Compound & Symmetry & Case & Functional & Volume [Å3/atom] \\
\hline
LiCa2LaTi4O12 & #139 & pressurized to 4 GPa & DFT-LDA & 11 \\